gas-phase reaction [RhCl(PF3)2]2 → 2 RhCl(PF3)2
functional: PBE0-D3(BJ)
remark: not checked against measurements
enthalpy change of dissociation at 298 K: 224.5 kJ/mol
reaction entropy ΔSr (298 K, 1 bar): 226 J/(mol K)

the gas-phase reaction Ir(acac)3 → Ir(acac)2(CH3) + CH3C(O)CHCO, acac: acetylacetonate
functional: optB88-vdW//PBE0-D3(BJ)
remark: the same calculation in ωB97M-V missed its lab check on main-group barriers; a bond opens before this saddle, over an unknown barrier
ΔH‡ at 298 K for one step: 341.0 kJ/mol

dissociation of adsorbed P2 to 2 adsorbed P atoms on the Si termination of tetragonal MoSi₂(112)
functional: RPBE//rev-vdW-DF2
remark: not checked against measurements; the surface itself rearranges
ΔE_rxn (species adsorbed separately): -0.25 eV

pristine W(110), reaction [C5H4N]* + HfCp2Me2 → Me* + [C5H4N]Hf(C5H5)2Me* (HfCp2Me2 = bis(cyclopentadienyl)dimethylhafnium) at a full inhibitor layer of pyridine (bound by pyridine → C5H4N* + ½ H2; 4.7 per nm²), 1.48 nm² cell
functional: optB88-vdW//r²SCAN+rVV10
remark: not checked against measurements
reaction energy from the separated reactants to the adsorbed products: 1.71 eV

monoclinic HfO₂(1̄11) hydroxylated to 2.3 bridged and 2.3 terminal OH groups/nm², O atom (in C9H17HfN2O3; bonded to O and C; one of 2 alike) of the adsorbed product of the step O-Hf(C5H5)(NMe2)2* + O3 → O-Hf(NMe2)2(C5H5O3)* (earlier: HfCp(NMe2)3 binds at O-H and loses NMe2 as HNMe2), coverage 0.76 per nm²
functional: HSE06 ΔSCF on r²SCAN+rVV10 geometries
remark: its lab check passed, but had no case like this; the product may have lower forms; less sure, as electrons probably drifted into a level that the hole pulls down
oxygen 1s ionisation energy referred to the adsorbate-free surface's vacuum level after calibration against a single measured line: 538.55 eV
binding energy offset of the oxygen 1s photoemission peak from the substrate's own peak: 3.35 eV

alpha-Al₂O₃, Zn(Al), charge +1, spin 1, about C3 symmetry, nucleus: O with 3 Al at 1.90 to 1.99 Å and 1 Zn at 2.08 Å, with the most spin, mean of 3 alike
functional: r²SCAN on HSE06 geometries
CQ(¹⁷O): -4.96 MHz
Voronoi atomic spin population ρ: 0.290 electrons

a-InGaZnO₄ obtained at a quenching rate of 270 K ps⁻¹, O atom (bonded to 1 In and 3 Zn; 2.87 Å from the defect) at interstitial H (charge -1; as H on metal; nearest metals Zn at 1.6 Å, In at 1.8 Å, Ga at 2.5 Å, Zn at 3.0 Å and In at 3.2 Å)
functional: HSE06 on r²SCAN geometries
remark: such values missed their lab check; a learned potential made the glass; usually not the lowest form at this charge
C_Q(¹⁷O): 1.42 MHz

hafnium silicide (HfSi₂) (Cmcm), 0.2 at.% excess Si
functional: r²SCAN + dilute-defect thermodynamics
remark: this method missed its lab check on diffusion in compounds
Ea,eff(V_Si, ∥b, 300 °C), formation + migration: 2.71 eV
Q_eff ∥ b (300 °C, Hf antisite-vacancy pair, formation + migration): 7.53 eV
Q_eff for Si interstitial-mediated diffusion, ∥ b, 300 °C (E_f + Em): 4.60 eV

wurtzite-type Al₀.₆₇Sc₀.₃₃N substituted with zinc on 12.5% of the cation sites and compensating nitrogen vacancies on 4.17% of the nitrogen sites, stress-free, one quasi-random Al26Sc16Zn6N46 cell
functional: r²SCAN+rVV10
static dielectric constant perpendicular to c at fixed strain: 10.06
static dielectric constant along c at fixed strain: 14.68

ligand-exchange pathway from IrCl₃ + Zn(C₂H₅)₂ to Ir(C₂H₅)Cl₂ + Zn(C₂H₅)Cl in the gas phase
functional: ωB97X-D3(BJ)
r(Ir–Cl) of the reacting bond in the first reactant: 2.18 Å
Mayer bond index for the Ir-Cl bond that reacts in the first reactant: 1.14
Hirshfeld stockholder charge of the first reactant's iridium atom: 0.28 e
reacting Zn-C bond distance in reactant 2: 1.96 Å
Mayer's bond order for the reacting zinc-carbon bond in the second-listed reactant: 0.97
q_Hirshfeld(Zn) in reactant 2: 0.48 e

Si₄₄N₆₂H₂₆ model of a-SiN:H with 20% hydrogen content, reaction Si-H + H2 → Si-H + H2 of one molecule with one Si-H bond, at one 1.48 Å bond picked for a low transition state, with the attacked Si bonded to 1 H and 3 N, and the leaving H to 1 Si
functional: r²SCAN+rVV10
remark: barely checked against measurements; the glass is a bond-switching model; other bonds change too; probably about 0.2 eV too low, to judge by coupled cluster on molecules
ΔE‡ (relative to the separated gas molecule and glass): 1.70 eV
Ea (from the molecule's lowest state next to the bond): 1.86 eV

reaction CH3C* → CH3* + C* on N-terminated ε-TaN(10-11)
functional: r²SCAN+rVV10//rev-vdW-DF2
remark: the same calculation in rev-vdW-DF2 missed its lab check
energy barrier for the surface reaction from the adsorbed initial state: 1.84 eV